formula; case; theory; E_kin of the PKA at 7.44 fs [eV]; E_kin of the PKA at 9.72 fs [eV]; E_kin of the PKA at 12.04 fs [eV]; E_kin of the PKA at 19.2 fs [eV]; E_kin of the PKA at 26.71 fs [eV]; E_kin of the PKA at 40.22 fs [eV]
InGaAs2; recoiling As atom, CuAu-ordered zinc blende structure, bonded to 2 Ga and 2 In, 144-atom cell at 0 K, kicked about 3° off [111], 70° from pointing at a bonded neighbour, on a line that passes 2.2 Å from the As atom 3.3 Å ahead, one trajectory after a recoil of 9.95 eV; r2SCAN molecular dynamics; 9.44; 9.17; 8.90; 8.10; 7.36; 5.60